Simulation summary

Experiment gives Ni0.75Pt0.25 (alloy) a saturation moment per atom of 0.44 μB. According to HSE12, rhombohedral Ni₃Pt (R3̄m) has a magnetic moment per atom of 0.90 μB per atom.

According to r2SCAN meta-GGA, MnPt5 (P2/m) has a magnetic moment per atom of 0.87 μB per atom.

At the v2-sregTM level, tetragonal PtNi₅Cr₂ (I4/mmm) (remark: doubtful) shows a magnetic moment per atom of 0.55 μB per atom.

At the BLYP level, tetragonal CoFeSi₂ (P4/mmm) shows a magnetic moment per atom of 0.25 μB per atom.

According to DD-r²SCANH, monoclinic Cu₄MnMgSi₂S₈ (Pm) has a magnetic moment per atom of 0.31 μB per atom.

According to r²SCAN+rVV10, Pb2NiF6 (P-3) (on the lattice of Sn2NiF6) has a magnetic moment per atom of 0.22 μB per atom.

At the HSE12 level, orthorhombic AlCoRu (Cmcm) (-1.6% biaxial strain in the (001) plane) shows a magnetic moment per atom of 0.93 μB per atom.

According to revTPSS, rhombohedral MoV₂TiO₆ (R3) (remark: doubtful) has a magnetic moment per atom of 0.20 μB per atom.

According to DFT (PBEsol), orthorhombic NiPtCoMn (Pmmm) (-0.75% biaxial strain in the (001) plane) has a magnetic moment per atom of 1.07 μB per atom.

At the PBEsol+SOC level, Mn2As (P4/nmm) (+3% uniaxial strain along [100]) shows a magnetic moment per atom of 2.00 μB per atom.

According to HSE06 hybrid DFT, Mn2Ge (P63/mmc) (+0.5% biaxial strain in the (0001) plane) has a magnetic moment per atom of 2.78 μB per atom.

According to HSE06+D3(BJ), HfV3S3Se5 (Pm) has a magnetic moment per atom of 0.27 μB per atom.